compound & space group & theory & remark & enthalpy of mixing ΔH_mix from the F-43m end members InP and GaP [meV atom⁻¹] \\
\hline
cubic In3GaP4 & #215 & LDA & doubtful: it includes the strain energy of another functional's geometry & 16.64 \\